Simulation summary

Within DFT (PBEsol), brookite titanium dioxide in Pbca, #61 (biaxially strained by +1.2% in the (001) plane) is found to have a longest center-to-vertex distance in the O coordination polyhedron of 2.052 Å and an ε_⊥ (normal to the (001) plane) of -1.241 %.

Mg2ZrO4 in Imma, #74 (uniaxially strained by +2% along [010]) was studied in DFT (PBEsol), where its longest center-to-vertex distance in the O coordination polyhedron equals 2.125 Å and its strain averaged over the two transverse directions equals -0.610 %.

SiTeO4 in Cmmm, #65 was studied in DFT (PBE), where its longest center-to-vertex distance in the O coordination polyhedron equals 1.885 Å.

Within DFT (r2SCAN), ZnI2O6 in P21 (+1.5% biaxial strain in the (001) plane) is found to have a longest center-to-vertex distance in the O coordination polyhedron of 2.086 Å and an ε_⊥ (normal to the (001) plane) of -1.089 %.

monoclinic rubidium tantalate (uniaxially strained by +3.6% along [010]) was studied in DFT (PBEsol), where its longest center-to-vertex distance in the O coordination polyhedron equals 2.094 Å and its strain averaged over the two transverse directions equals -1.085 %.

zinc metasilicate in Imm2, #44 (biaxially strained by -1% in the (010) plane) was studied in DFT (PBEsol), where its longest center-to-vertex distance in the O coordination polyhedron equals 2.031 Å and its ε_⊥ (normal to the (010) plane) equals 0.660 %.

ferroelectric orthorhombic hafnium oxide (biaxially strained by +0.8% in the (010) plane) was studied in DFT (PBEsol), where its longest center-to-vertex distance in the O coordination polyhedron equals 2.238 Å and its ε_⊥ (normal to the (010) plane) equals -0.575 %.

Within DFT (PBE), CaSrTi2O6 in Pmm2, #25 is found to have a longest center-to-vertex distance in the O coordination polyhedron of 1.969 Å.

zinc metastannate in C2/m, #12 (uniaxially strained by +2% along [010]) was studied in DFT (PBEsol), where its longest center-to-vertex distance in the O coordination polyhedron equals 2.221 Å and its strain averaged over the two transverse directions equals -0.642 %.

SrMnCO2 in Pmmm, #47 was studied in DFT (PBEsol), where its longest center-to-vertex distance in the O coordination polyhedron equals 1.977 Å.

Within DFT (r2SCAN), Ca2RuO4 in Cmce is found to have a longest center-to-vertex distance in the O coordination polyhedron of 2.276 Å.

Within DFT (PBEsol), TiHfO4 in Cmmm, #65 (biaxially strained by +1.6% in the (001) plane) is found to have a longest center-to-vertex distance in the O coordination polyhedron of 2.124 Å and an ε_⊥ (normal to the (001) plane) of -0.984 %.

monoclinic zirconia (biaxially strained by +1% in the (001) plane) was studied in DFT (PBEsol), where its longest center-to-vertex distance in the O coordination polyhedron equals 2.269 Å and its ε_⊥ (normal to the (001) plane) equals -0.926 %.

Bi4NO4Br in C2/m, #12 (uniaxially strained by -1.5% along [010]) was studied in DFT (PBEsol), where its longest center-to-vertex distance in the O coordination polyhedron equals 2.465 Å and its strain averaged over the two transverse directions equals 0.488 %.

Within DFT (r2SCAN), TiRu3O8 in Immm (-0.8% biaxial strain in the (001) plane) is found to have a longest center-to-vertex distance in the O coordination polyhedron of 2.010 Å and an ε_⊥ (normal to the (001) plane) of 0.413 %.

Within DFT (PBE), CaGe2O5 in P-1 (+1.5% uniaxial strain along [010]) is found to have a longest center-to-vertex distance in the O coordination polyhedron of 1.991 Å and a strain averaged over the two transverse directions of -0.636 %.

Within DFT (PBE), ramsdellite MnO2 in Pnma (-3% biaxial strain in the (001) plane) is found to have a longest center-to-vertex distance in the O coordination polyhedron of 1.924 Å and an ε_⊥ (normal to the (001) plane) of 4.066 %.

HfZrO4 in Pmmn (-1.6% biaxial strain in the (001) plane) was studied in DFT (PBE), where its longest center-to-vertex distance in the O coordination polyhedron equals 2.061 Å and its ε_⊥ (normal to the (001) plane) equals 0.749 %.

Within DFT (r2SCAN), TaNbW2O8 in Cmm2 is found to have a longest center-to-vertex distance in the O coordination polyhedron of 2.132 Å.

Within DFT (PBEsol), TiTaO4 in Cmmm, #65 (external pressure of 2.5 GPa) is found to have a longest center-to-vertex distance in the O coordination polyhedron of 2.018 Å and a relative volume variation of -1.071 %.

HfZrTi2O8 in C222, #21 (uniaxially strained by +1% along [010]) was studied in DFT (PBEsol), where its longest center-to-vertex distance in the O coordination polyhedron equals 2.170 Å and its strain averaged over the two transverse directions equals -0.311 %.

Mg3Zn5O8 in Cm, #8 (uniaxially strained by -1% along [100]) was studied in DFT (PBEsol), where its longest center-to-vertex distance in the O coordination polyhedron equals 1.995 Å and its strain averaged over the two transverse directions equals 0.331 %.

MgCdZnO3 in Cm, #8 (uniaxially strained by +1% along [001]) was studied in DFT (PBEsol), where its longest center-to-vertex distance in the O coordination polyhedron equals 2.201 Å and its strain averaged over the two transverse directions equals -0.433 %.

Li4NbCu3O8 in C2/m, #12 (biaxially strained by +4.5% in the (001) plane) was studied in DFT (PBEsol), where its longest center-to-vertex distance in the O coordination polyhedron equals 2.238 Å and its ε_⊥ (normal to the (001) plane) equals -2.534 %.

LuGa2AlO6 in Cm, #8 (biaxially strained by -1.5% in the (001) plane) was studied in DFT (PBE), where its longest center-to-vertex distance in the O coordination polyhedron equals 2.225 Å and its ε_⊥ (normal to the (001) plane) equals 0.885 %.

FeNiO2 in C2/m, #12 (biaxially strained by -1% in the (100) plane) was studied in DFT (PBE), where its longest center-to-vertex distance in the O coordination polyhedron equals 2.153 Å and its ε_⊥ (normal to the (100) plane) equals 1.249 %.

α-silver orthovanadate (biaxially strained by +3% in the (001) plane) was studied in DFT (r2SCAN), where its longest center-to-vertex distance in the O coordination polyhedron equals 1.754 Å and its ε_⊥ (normal to the (001) plane) equals -2.969 %.

Na4TeO5 in P-1, #2 (external pressure of 12 GPa) was studied in DFT (PBE), where its longest center-to-vertex distance in the O coordination polyhedron equals 2.079 Å and its relative volume variation equals -13.70 %.

Within DFT (PBEsol), TiWO5 in Pmn21, #31 (biaxially strained by +0.5% in the (001) plane) is found to have a longest center-to-vertex distance in the O coordination polyhedron of 1.999 Å and an ε_⊥ (normal to the (001) plane) of -0.394 %.

clinopyroxene CaFeSi2O6 (biaxially strained by -2% in the (100) plane) was studied in DFT (PBEsol), where its longest center-to-vertex distance in the O coordination polyhedron equals 1.687 Å and its ε_⊥ (normal to the (100) plane) equals 1.495 %.

Within DFT (PBEsol), YVO3 in Imma, #74 (uniaxially strained by +2% along [010]) is found to have a longest center-to-vertex distance in the O coordination polyhedron of 2.195 Å and a strain averaged over the two transverse directions of -0.510 %.

La3Y3TaNbO14 in P1, #1 (biaxially strained by +0.8% in the (001) plane) was studied in DFT (PBEsol), where its longest center-to-vertex distance in the O coordination polyhedron equals 2.456 Å and its ε_⊥ (normal to the (001) plane) equals -0.450 %.